compound; case; functional; remark; result
Ge dangling bond with two Ge and one O back bonds near the Ge(001)/SiO₂ interface; distance from interface 1 into the Ge: 0.6 Å; HSE06; "one site in one model; this method missed its lab check"; a_iso (73Ge, atom with the most spin, q = 0) -234.2 MHz
H interstitial close to the Ge(001)/Al₂O₃ interface; 0.7 Å into the amorphous Al2O3 from interface 1, the upper (001) face of Ge against Al2O3, bonded to 1 O at charge +1, bonded to 1 O at charge -1; HSE06; "one site in one model; the H stays a proton, with its electrons on the stack's own atoms; this method missed its lab check"; a_iso (73Ge, atom with the most spin, q = 0) -355.1 MHz
P occupying a lattice site of Ge with additional H near the interface between a film of GeO₂ and its Ge(001) substrate; distance from interface 1 into the Ge: 3.6 Å; HSE06; "one site in one model; this method missed its lab check"; a_iso (73Ge, atom with the most spin, q = +1) -63.9 MHz